Formula  Space group  Method  Calculated widest DOS gap near the Fermi level E_F [eV]  Calculated energy gap between occupied and unoccupied states [eV]
FrICl2  R-3m  HISS  4.100  4.100